## CaGaAl (Pnma, orthorhombic)
r2SCAN results
Fermi-level DOS projected onto Ca 3d orbitals (per eV per Ca atom): 0.25
Fermi-level DOS projected onto Ga 4s orbitals (per eV per Ga atom): 0.043
Fermi-level DOS projected onto Ga 4p orbitals (per eV per Ga atom): 0.18
Fermi-level DOS projected onto Al 3p orbitals (per eV per Al atom): 0.14

## K3Sc2HfTe6 (C2/m, monoclinic)
r²SCAN+rVV10 results
Fermi-level DOS projected onto Sc 3d orbitals (per eV per Sc atom): 1.24
Fermi-level DOS projected onto Hf 5d orbitals (per eV per Hf atom): 1.80
Fermi-level DOS projected onto Te 5s orbitals (per eV per Te atom): 0.005
Fermi-level DOS projected onto Te 5p orbitals (per eV per Te atom): 0.070

## Sr2Mg12Sn7 (P-6, hexagonal)
r2SCAN results
Fermi-level DOS projected onto Sr 4d orbitals (per eV per Sr atom): 0.099
Fermi-level DOS projected onto Sn 5s orbitals (per eV per Sn atom): 0.008
Fermi-level DOS projected onto Sn 5p orbitals (per eV per Sn atom): 0.26

## V4ZnAsN2 (P-6m2)
r2SCAN results
Fermi-level DOS projected onto V 3d orbitals (per eV per V atom): 0.98
Fermi-level DOS projected onto Zn 3d orbitals (per eV per Zn atom): 0.013
Fermi-level DOS projected onto As 4s orbitals (per eV per As atom): 0.024
Fermi-level DOS projected onto As 4p orbitals (per eV per As atom): 0.091
Fermi-level DOS projected onto N 2p orbitals (per eV per N atom): 0.063

## LaPd3P (Aea2, orthorhombic)
r2SCAN results
Fermi-level DOS projected onto La 5d orbitals (per eV per La atom): 0.20
Fermi-level DOS projected onto La 4f orbitals (per eV per La atom): 0.019
Fermi-level DOS projected onto Pd 4d orbitals (per eV per Pd atom): 0.12
Fermi-level DOS projected onto P 3p orbitals (per eV per P atom): 0.19

## Ta4GaGeC2 (P-6m2, hexagonal)
r2SCAN results
Fermi-level DOS projected onto Ta 5d orbitals (per eV per Ta atom): 0.47
Fermi-level DOS projected onto Ga 4s orbitals (per eV per Ga atom): 0.031
Fermi-level DOS projected onto Ga 4p orbitals (per eV per Ga atom): 0.15
Fermi-level DOS projected onto Ge 4s orbitals (per eV per Ge atom): 0.030
Fermi-level DOS projected onto Ge 4p orbitals (per eV per Ge atom): 0.33
Fermi-level DOS projected onto C 2p orbitals (per eV per C atom): 0.083

## CuAu2GeTe4 (I-4, tetragonal)
r²SCAN+rVV10 results
Fermi-level DOS projected onto Cu 3d orbitals (per eV per Cu atom): 0.31
Fermi-level DOS projected onto Au 5d orbitals (per eV per Au atom): 0.28
Fermi-level DOS projected onto Ge 4s orbitals (per eV per Ge atom): 0.019
Fermi-level DOS projected onto Ge 4p orbitals (per eV per Ge atom): 0.079
Fermi-level DOS projected onto Te 5s orbitals (per eV per Te atom): 0.008
Fermi-level DOS projected onto Te 5p orbitals (per eV per Te atom): 0.60

## PdPt5Te12 (C2/m, monoclinic)
r²SCAN+rVV10 results
Fermi-level DOS projected onto Pd 4d orbitals (per eV per Pd atom): 0.58
Fermi-level DOS projected onto Pt 5d orbitals (per eV per Pt atom): 0.21
Fermi-level DOS projected onto Te 5s orbitals (per eV per Te atom): 0.021
Fermi-level DOS projected onto Te 5p orbitals (per eV per Te atom): 0.37

## Ta2W4Mo (R-3m)
r2SCAN results
Fermi-level DOS projected onto Ta 5d orbitals (per eV per Ta atom): 0.29
Fermi-level DOS projected onto W 5d orbitals (per eV per W atom): 0.29
Fermi-level DOS projected onto Mo 4d orbitals (per eV per Mo atom): 0.27

## URhSb (F-43m, cubic)
r2SCAN results
Fermi-level DOS projected onto U 6d orbitals (per eV per U atom): 0.044
Fermi-level DOS projected onto U 5f orbitals (per eV per U atom): 0.61
Fermi-level DOS projected onto Rh 4d orbitals (per eV per Rh atom): 0.031
Fermi-level DOS projected onto Sb 5s orbitals (per eV per Sb atom): 0.00
Fermi-level DOS projected onto Sb 5p orbitals (per eV per Sb atom): 0.011

## La6RuBi2 (P-62m, hexagonal)
r²SCAN+rVV10 results
Fermi-level DOS projected onto La 5d orbitals (per eV per La atom): 0.80
Fermi-level DOS projected onto La 4f orbitals (per eV per La atom): 0.071
Fermi-level DOS projected onto Ru 4d orbitals (per eV per Ru atom): 0.43
Fermi-level DOS projected onto Bi 6s orbitals (per eV per Bi atom): 0.015
Fermi-level DOS projected onto Bi 6p orbitals (per eV per Bi atom): 0.10

## MoCrPt6 (P4/mmm, tetragonal)
r2SCAN results
Fermi-level DOS projected onto Mo 4d orbitals (per eV per Mo atom): 0.85
Fermi-level DOS projected onto Cr 3d orbitals (per eV per Cr atom): 0.87
Fermi-level DOS projected onto Pt 5d orbitals (per eV per Pt atom): 0.61

## VFe14Co (Cmmm, orthorhombic)
r2SCAN results
Fermi-level DOS projected onto V 3d orbitals (per eV per V atom): 0.28
Fermi-level DOS projected onto Fe 3d orbitals (per eV per Fe atom): 0.51
Fermi-level DOS projected onto Co 3d orbitals (per eV per Co atom): 0.20

## Co2Ni2Ga (R-3m, rhombohedral)
r2SCAN results
Fermi-level DOS projected onto Co 3d orbitals (per eV per Co atom): 0.58
Fermi-level DOS projected onto Ni 3d orbitals (per eV per Ni atom): 0.60
Fermi-level DOS projected onto Ga 4s orbitals (per eV per Ga atom): 0.024
Fermi-level DOS projected onto Ga 4p orbitals (per eV per Ga atom): 0.20

## La11Zn4In9 (Cmmm, orthorhombic)
r2SCAN results
Fermi-level DOS projected onto La 5d orbitals (per eV per La atom): 0.81
Fermi-level DOS projected onto La 4f orbitals (per eV per La atom): 0.080
Fermi-level DOS projected onto Zn 3d orbitals (per eV per Zn atom): 0.012
Fermi-level DOS projected onto In 5s orbitals (per eV per In atom): 0.025
Fermi-level DOS projected onto In 5p orbitals (per eV per In atom): 0.29

## HfAgAu4 (C2/m)
r2SCAN results
Fermi-level DOS projected onto Hf 5d orbitals (per eV per Hf atom): 1.30
Fermi-level DOS projected onto Ag 4d orbitals (per eV per Ag atom): 0.091
Fermi-level DOS projected onto Au 5d orbitals (per eV per Au atom): 0.082

## Ti3NbMn (C2/m, monoclinic)
r2SCAN results
Fermi-level DOS projected onto Ti 3d orbitals (per eV per Ti atom): 0.90
Fermi-level DOS projected onto Nb 4d orbitals (per eV per Nb atom): 0.61
Fermi-level DOS projected onto Mn 3d orbitals (per eV per Mn atom): 0.69

## SrPdSb2 (Cmcm)
r²SCAN+rVV10 results
Fermi-level DOS projected onto Sr 4d orbitals (per eV per Sr atom): 0.20
Fermi-level DOS projected onto Pd 4d orbitals (per eV per Pd atom): 0.27
Fermi-level DOS projected onto Sb 5s orbitals (per eV per Sb atom): 0.047
Fermi-level DOS projected onto Sb 5p orbitals (per eV per Sb atom): 0.39

## MgTi4Rh5 (P4/mmm, tetragonal)
r2SCAN results
Fermi-level DOS projected onto Ti 3d orbitals (per eV per Ti atom): 1.13
Fermi-level DOS projected onto Rh 4d orbitals (per eV per Rh atom): 0.61

## Y2PtGe6 (Amm2, orthorhombic)
r2SCAN results
Fermi-level DOS projected onto Y 4d orbitals (per eV per Y atom): 0.31
Fermi-level DOS projected onto Pt 5d orbitals (per eV per Pt atom): 0.12
Fermi-level DOS projected onto Ge 4s orbitals (per eV per Ge atom): 0.030
Fermi-level DOS projected onto Ge 4p orbitals (per eV per Ge atom): 0.18

## MnPd8Zn2 (Immm, orthorhombic)
r2SCAN results
Fermi-level DOS projected onto Mn 3d orbitals (per eV per Mn atom): 0.14
Fermi-level DOS projected onto Pd 4d orbitals (per eV per Pd atom): 0.54
Fermi-level DOS projected onto Zn 3d orbitals (per eV per Zn atom): 0.007

## Cu2NiSnS4 (P1, triclinic)
r2SCAN results
Fermi-level DOS projected onto Cu 3d orbitals (per eV per Cu atom): 0.067
Fermi-level DOS projected onto Ni 3d orbitals (per eV per Ni atom): 0.36
Fermi-level DOS projected onto Sn 5s orbitals (per eV per Sn atom): 0.005
Fermi-level DOS projected onto Sn 5p orbitals (per eV per Sn atom): 0.024
Fermi-level DOS projected onto S 3p orbitals (per eV per S atom): 0.064

## Y2MnAuC (P4/mmm, tetragonal)
r2SCAN results
Fermi-level DOS projected onto Y 4d orbitals (per eV per Y atom): 0.45
Fermi-level DOS projected onto Mn 3d orbitals (per eV per Mn atom): 0.18
Fermi-level DOS projected onto Au 5d orbitals (per eV per Au atom): 0.064
Fermi-level DOS projected onto C 2p orbitals (per eV per C atom): 0.071

## Ti2MoPd (Fm-3m, cubic)
r2SCAN results
Fermi-level DOS projected onto Ti 3d orbitals (per eV per Ti atom): 0.44
Fermi-level DOS projected onto Mo 4d orbitals (per eV per Mo atom): 0.21
Fermi-level DOS projected onto Pd 4d orbitals (per eV per Pd atom): 0.28

## Cu2Te2Se (P-1, triclinic)
r2SCAN results
Fermi-level DOS projected onto Cu 3d orbitals (per eV per Cu atom): 0.11
Fermi-level DOS projected onto Te 5s orbitals (per eV per Te atom): 0.008
Fermi-level DOS projected onto Te 5p orbitals (per eV per Te atom): 0.28
Fermi-level DOS projected onto Se 4p orbitals (per eV per Se atom): 0.22

## HfTiNb2C4 (P2/m)
r2SCAN results
Fermi-level DOS projected onto Hf 5d orbitals (per eV per Hf atom): 0.21
Fermi-level DOS projected onto Ti 3d orbitals (per eV per Ti atom): 0.44
Fermi-level DOS projected onto Nb 4d orbitals (per eV per Nb atom): 0.53
Fermi-level DOS projected onto C 2p orbitals (per eV per C atom): 0.16

## ScAg2Zn6 (Immm)
r2SCAN results
Fermi-level DOS projected onto Sc 3d orbitals (per eV per Sc atom): 0.87
Fermi-level DOS projected onto Ag 4d orbitals (per eV per Ag atom): 0.041
Fermi-level DOS projected onto Zn 3d orbitals (per eV per Zn atom): 0.006

## Sc5CoGa2 (Pbam, orthorhombic)
r2SCAN results
Fermi-level DOS projected onto Sc 3d orbitals (per eV per Sc atom): 0.47
Fermi-level DOS projected onto Co 3d orbitals (per eV per Co atom): 0.16
Fermi-level DOS projected onto Ga 4s orbitals (per eV per Ga atom): 0.009
Fermi-level DOS projected onto Ga 4p orbitals (per eV per Ga atom): 0.28

## Cu2ZrGa (Fm-3m, cubic)
r2SCAN results
Fermi-level DOS projected onto Cu 3d orbitals (per eV per Cu atom): 0.075
Fermi-level DOS projected onto Zr 4d orbitals (per eV per Zr atom): 0.64
Fermi-level DOS projected onto Ga 4s orbitals (per eV per Ga atom): 0.010
Fermi-level DOS projected onto Ga 4p orbitals (per eV per Ga atom): 0.18

## La7Ir5 (C2/m, monoclinic)
r2SCAN results
Fermi-level DOS projected onto La 5d orbitals (per eV per La atom): 0.61
Fermi-level DOS projected onto La 4f orbitals (per eV per La atom): 0.056
Fermi-level DOS projected onto Ir 5d orbitals (per eV per Ir atom): 0.14

## ScPdZnGa (F-43m, cubic)
r2SCAN results
Fermi-level DOS projected onto Sc 3d orbitals (per eV per Sc atom): 0.56
Fermi-level DOS projected onto Pd 4d orbitals (per eV per Pd atom): 0.27
Fermi-level DOS projected onto Zn 3d orbitals (per eV per Zn atom): 0.006
Fermi-level DOS projected onto Ga 4s orbitals (per eV per Ga atom): 0.029
Fermi-level DOS projected onto Ga 4p orbitals (per eV per Ga atom): 0.21

## LaYMg4 (F-43m)
r2SCAN results
Fermi-level DOS projected onto La 5d orbitals (per eV per La atom): 1.64
Fermi-level DOS projected onto La 4f orbitals (per eV per La atom): 0.19
Fermi-level DOS projected onto Y 4d orbitals (per eV per Y atom): 2.11